Simulation summary

According to LAK on r2SCAN geometries, a Ga atom (bonded to 4 O; 3.22 Å from the defect) at an O vacancy (charge +2; the missing O was bonded to 1 In and 2 Ga; nearest metals Ga at 1.9 Å, In at 2.2 Å, Ga at 2.3 Å, Ga at 3.2 Å and Ga at 3.3 Å) in amorphous In-Ga-O with In:Ga = 1:5 (remark: such values missed their lab check; a learned potential made the glass) has a C_Q (e²qQ/h) of ⁷¹Ga of -7.7 MHz.
According to LAK on r2SCAN geometries, a Ga atom (bonded to 4 O; 3.98 Å from the defect) at an O vacancy (charge 0; the missing O was bonded to 2 Ga and 1 Zn; nearest metals Ga at 1.5 Å, Ga at 1.6 Å, Zn at 2.2 Å, Zn at 3.6 Å and Zn at 3.6 Å) in non-crystalline In–Ga–Zn oxide with [In]:[Ga]:[Zn] = 1:4:1 (remark: such values missed their lab check; a learned potential made the glass) has a C_Q (e²qQ/h) of ⁷¹Ga of -26.2 MHz.
According to LAK on r2SCAN geometries, a Ga atom (bonded to 4 O at 1.84 to 1.86 Å) (the higher in coupling of 2 such) in amorphous Ga-Zn oxide (Ga:Zn = 2:1) (defect-free, quenched sample 3) (remark: such values missed their lab check; a learned potential made the glass) has a C_Q (e²qQ/h) of ⁷¹Ga of 8.0 MHz.
At the HSE06 on r2SCAN geometries level, a Ga atom (bonded to 4 O; 3.25 Å from the defect) at interstitial H (charge -1; as a hydroxyl; nearest metals Ga at 2.3 Å, Ga at 2.4 Å, Ga at 2.4 Å, Zn at 2.7 Å and Ga at 3.1 Å) in amorphous Ga-Zn-O with Ga:Zn = 5:1 (remark: such values missed their lab check; a learned potential made the glass; metals trap two of the electrons; includes a lasting rearrangement of the glass) shows a C_Q (e²qQ/h) of ⁷¹Ga of 22.3 MHz.
According to LAK on r2SCAN geometries, a Ga atom (bonded to 5 O at 1.82 to 2.28 Å) in non-crystalline Ga2O3 (melt-quench model no. 6, without defects) (remark: such values missed their lab check; a learned potential made the glass) has a C_Q (e²qQ/h) of ⁷¹Ga of 19.3 MHz.
At the LAK on r2SCAN geometries level, a Ga atom (neighbours O at 1.85, 1.96, 2.03 and 2.04 Å; H at 1.75 Å; nearest metal Ga at 2.94 Å; 1.75 Å from the defect) at an O vacancy holding two H (charge +2; as one H on metal and a hydroxyl; the missing O was bonded to 1 In and 2 Ga; nearest metals Ga at 1.9 Å, In at 2.2 Å, Ga at 2.5 Å, Ga at 2.8 Å and Ga at 3.6 Å) in amorphous In-Ga-O with In:Ga = 1:2 (remark: such values missed their lab check; a learned potential made the glass) shows a C_Q (e²qQ/h) of ⁷¹Ga of 21.7 MHz and an electric field gradient asymmetry parameter of 0.71.